DFT results

Crystal; Space group; System; Method; Remark; Result
Si(100)-(2×1) with the dangling bond of each dimer atom saturated by H; -; "band of the rock of CH3 bonded to N (mixed with the rock of CH3 bonded to C; the lower in wavenumber of 2 such; 5 modes per cell) at the reacting site after the step Si-H* + Hf(NEtMe)4 → Si-Hf(NEtMe)3* + HNEtMe, 1.2 nm² cell"; r2SCAN+rVV10; the product may have lower forms; mean harmonic wavenumber weighted by IR intensity 1114 cm-1
amorphous 1:3:2 indium-gallium-zinc oxide; -; "O atom (bonded to 2 Ga and 2 Zn; 2.79 Å from the defect) at an O vacancy holding two H (charge +2; as one H on metal and a hydroxyl; the missing O was bonded to 1 Ga and 3 Zn; nearest metals Ga at 1.7 Å, Zn at 2.1 Å, Zn at 2.2 Å, Zn at 2.7 Å and Ga at 3.0 Å)"; LAK on r2SCAN geometries; "such values missed their lab check; a learned potential made the glass; includes a lasting rearrangement of the glass"; ¹⁷O quadrupole coupling C_Q (eQV_zz/h) 2.15 MHz
CH2CHI adsorbed on Rh(111); -; -; optB88-vdW//rev-vdW-DF2; "the same calculation in rev-vdW-DF2 missed its lab check on binding energies; some starts fell apart, so it may be short-lived"; "G_ads (harmonic), 10 Pa, 200 °C -0.70 eV; G_ads (harmonic), 10 Pa, 300 °C -0.43 eV; G_ads (harmonic), 10 Pa, 400 °C -0.17 eV"
a Ga dangling bond (backed by three N) near the interface of Al2O3 on Al0.25Ga0.75N(0001); -; 0.9 Å into the Al0.25Ga0.75N from interface 1, the Ga face, (0001), of Al0.25Ga0.75N against Al2O3, total charge 0, reaction: Ga• + HF → Ga-F + H; LC-ωPBE; "one path at one site in one model; the released atom ends up bonded, not free; not checked against measurements"; "energy at the top of the minimum-energy path relative to the unreacted neutral dangling bond and isolated HF 1.22 eV; FS energy referenced to the separated reactants, neutral dangling bond and gas-phase HF 0.57 eV; reaction energy from isolated reactants to isolated products 0.23 eV"
gaseous CoF4; -; name: cobalt tetrafluoride; ωB97M-V//ωB97X-D3(BJ); -; "proportion of F 2p character in the vertically ionised molecular orbital 100 %; RMS radius of the orbital vacated by vertical ionization 1.8 angstrom"
Hf0.5Zr0.5O2:Er (Pca2₁, 6.25% cation-site substitution, 1.56% of O sites vacant for charge balance); -; (001) film at 0% biaxial strain, one quasi-random Hf15Zr15Er2O63 cell, single domain, axis 1 the long one and 3 along the polarization as counted from fluorite; LDA; not checked against measurements; d33,f along the film normal -3.95 pm/V
ordinary Si-Si bond near the interface between SiO2 and Si(001) (model 2); -; 1.9 Å into the Si from interface 1, at a site bonded to 2 O + 2 Si; HSE06; "one site in one model; one charge is only metastable; this method missed its lab check; includes rebonding"; "energy level above the valence band of silicon for a vertical change of charge state from +1 to 0 0.62 eV; relaxation energy after the vertical transition from charge +1 to 0 1.96 eV; configuration-coordinate difference ΔQ between the +1 and 0 charge states 13.5 amu^½ Å"
clean alpha-Al2O3 (0001); -; ordered monolayer of the phosphonic acid C6H6F9O3P (R-PO(OH)2 → RPO3H* + H*, R = 1H,1H,2H,2H-perfluorohexyl, H* on a surface anion), 3.41 molecules per nm², 2 per cell; rev-vdW-DF2; "this kind of calculation missed its lab check; protons moved, so the layer isn't quite the equation's product; includes a rearrangement of the surface"; monolayer thickness d between the uppermost atoms of the uncoated substrate and of the molecules, neglecting H 10.5 angstrom
beta-Si3N4; P63/m; Sc on Si's site, net spin 1 μB at charge 0 and 0 μB at charge -1; HSE06; such values missed their lab check; "effective phonon frequency ħΩ for charge state 0 in the 0/-1 configuration coordinate diagram 57 meV; Franck–Condon relaxation energy in charge state -1 after a vertical transition from charge state 0 0.83 eV; Huang–Rhys factor in charge state -1, starting from the geometry of charge state 0 11; effective phonon frequency ħΩ for charge state -1 in the 0/-1 configuration coordinate diagram 67 meV; photoluminescence linewidth at 0 K for recombination of a conduction-band electron with the defect in charge state 0 0.63 eV"
wurtzite CdSe; P63mc; interstitial Cl, in the growth that favours it most, with chemical potentials relative to the elements of -1.42 eV for Cl; r2SCAN+rVV10 with HSE06 band edges; "a lower state may be missing; not checked against measurements"; formation energy (charge -1, Fermi level at VBM) 2.52 eV
clean (0001) surface of ruthenium; -; "reaction HfCp(NMe2)3 → Hf(C5H5)(NMe2)2* + NMe2* (HfCp(NMe2)3 = (cyclopentadienyl)tris(dimethylamido)hafnium) at a full inhibitor layer of 1,2,4-triazole (bound by triazole → C2H3N3*; 3.8 per nm²), less one molecule per cell,, 1.57 nm² cell"; optB88-vdW//r2SCAN+rVV10; not checked against measurements; reaction energy with the products still adsorbed, referenced to the separated reactants -0.77 eV
a-Ga-Zn-O (cation ratio Ga:Zn = 1:1); -; "O atom (bonded to 1 Ga and 2 Zn; 3.74 Å from the defect) at interstitial H (charge -1; as a hydroxyl; nearest metals Ga at 2.4 Å, Zn at 2.4 Å, Ga at 2.7 Å, Ga at 2.8 Å and Ga at 2.8 Å)"; HSE06 on r2SCAN geometries; "such values missed their lab check; a learned potential made the glass; metals trap two of the electrons, and in HSE06 such forms are almost never as stable as charge +1; includes a lasting rearrangement of the glass"; ¹⁷O quadrupole coupling C_Q (eQV_zz/h) 5.09 MHz
C on S's site beside C on S's site in the same plane in free-standing monolayer 2H-MoS2; -; -; rev-vdW-DF2; not checked against measurements; formation energy when neutral (from graphite and α-S) 7.43 eV
Si2N2O; Cmc21, No. 36; complex formed by a N-on-O antisite and an O monovacancy, charge 0, spin 1/2, about Cs symmetry, nucleus: Si with 3 N at 1.75 to 1.77 Å, 3.02 Å from the atom with the most spin, mean of 2 alike; PBEsol on HSE06 geometries; -; N↑ − N↓ in the atom's Voronoi cell -0.001 electrons
zinc-blende GaAs; F-43m, No. 216; Ga monovacancy, charge 0, spin 3/2, about C3v symmetry, nucleus: Ga with 4 As at 2.45 to 2.47 Å, 2.46 Å from the atom with the most spin, mean of 3 alike; HSE06; -; "N↑ − N↓ in the atom's Voronoi cell 0.022 electrons; net s-electron spin within the atom's projector augmented-wave sphere -0.002 electrons; integrated p spin density inside the atomic PAW sphere 0.009 electrons; d-orbital spin population in the atom's PAW sphere 0.009 electrons"
Ti(0001) with 0.8×10¹⁴ cm⁻² Br adsorbed on the terrace; -; etch step *TiBr2 + *Br → TiBr3(g) (the Ti is an adatom, and takes Br from the terrace), 1.19 nm² cell; r2SCAN+rVV10; "not checked against measurements; other bonds change too; r2SCAN+rVV10's magnetism here may be an artefact; the open-shell product is less sure"; effective barrier including desorption, defined as the largest rise from any state to a later state 5.24 eV